Calculated properties

hybrid DFT (HSE06) run on (0 1 0) Sn2Sb2SeTe4 surface (Cm, #8), 12.2 Å thick film finished: electron affinity χ = 4.0 eV
DFT (r2SCAN) run on HfO2 (P42/nmc), (100) surface, 8.8 Å film finished: electron affinity χ = 1.6 eV [expt.: HfO2 (phase not stated): electron affinity = 2.5 eV]
DFT (PBE) run on (10-10) ScAl3O6 surface (P-3m1, #164), 8.2 Å thick film finished: electron affinity χ = 3.1 eV
PBE0@PBE run on (0 1 0) InGaAl2N4 surface (Cm, #8), 8.1 Å thick film finished: electron affinity χ = 3.3 eV
DFT (PBEsol) run on CsCl (caesium chloride), (001) thin film, about 14 Å thick, with silver in place of the outermost cesium finished: electron affinity χ = 4.9 eV
DFT (r2SCAN) run on (0 1 0) GaAlN2 surface (Pmc21, #26), 5.5 Å thick film finished: electron affinity χ = 3.4 eV
DFT (r2SCAN) run on CdSb (cadmium monoantimonide) (Pbca, #61), (0 0 1) facet, 8.7 Å thick film finished: electron affinity χ = 3.7 eV
DFT (PBE) run on BaAg2SnSe4 (I222), (010) surface, 3.9 Å film finished: electron affinity χ = 3.9 eV
DFT (PBEsol) run on (1 0 0) Lu4S5O surface (C2, #5), 9.8 Å thick film finished: electron affinity χ = 3.2 eV
DFT (PBE) run on (11-20) Cd4HgSSe4 surface (R3m, #160), 4.3 Å thick film finished: electron affinity χ = 3.7 eV
r²SCAN+D4 run on InSbSe3 (R3m, #160), free-standing 2D crystal, layer count 1 (remark: doubtful) finished: electron affinity χ = 5.1 eV
DFT-LDA run on AgSbBr4 (P2/m, #10), free-standing 2D crystal, 3 monolayers finished: electron affinity χ = 5.0 eV
DFT-LDA run on SnPtSe4 (P2/m, #10), free-standing 2D crystal, 2 monolayers finished: electron affinity χ = 4.9 eV
HSE06@PBE run on (1 1 0) BeZnO2 surface (I-42d, #122), 4.6 Å thick film finished: electron affinity χ = 3.2 eV
DFT (PBEsol) run on SiO2 (silicon dioxide), (0001) thin film, about 7 Å thick, with selenium in place of the outermost oxygen finished: electron affinity χ = 4.1 eV
DFT (PBEsol) run on CrTaO4 (chromium(III) tantalate) (I41md, #109), (1 1 0) facet, 7.0 Å thick film finished: electron affinity χ = 5.3 eV
DFT-LDA run on (11-20) InGaAsSb surface (R3m, #160), 6.6 Å thick film finished: electron affinity χ = 4.7 eV
HSE06@PBE run on ferruccite (sodium fluoborate), (0 0 1) facet, 10.4 Å thick film finished: electron affinity χ = 1.1 eV
PBE+D3(BJ) run on Sb4Ga2Se6Te3 (Cm, #8), free-standing 2D crystal, layer count 1 (remark: doubtful) finished: electron affinity χ = 4.1 eV
DFT (PBEsol) run on Cu2InAlO4 (P-3m1), (11-20) surface, 7.7 Å film finished: electron affinity χ = 4.2 eV
TPSS run on BiS2 (bismuth disulfide) (C2/m, #12), (0 0 1) facet, 22.0 Å thick film finished: electron affinity χ = 3.7 eV
DFT-LDA run on (0 1 0) BaAg2SnS4 surface (I222, #23), 3.6 Å thick film finished: electron affinity χ = 4.1 eV
DFT-LDA run on Mg2SiSe6S (R3, #146), free-standing 2D crystal, layer count 1 (remark: doubtful) finished: electron affinity χ = 5.2 eV
PBE+D3(BJ) run on AlOCl (aluminum oxide chloride) (Pmmn, #59), free-standing 2D crystal, 2 monolayers finished: electron affinity χ = 2.0 eV